Computed values

Task: estimate the DFT-r2SCAN result for Ca3Cu7Si4 (C2/m, No. 12).
Answer: electronic density of states at the Fermi level N(EF) 0.29 per eV per atom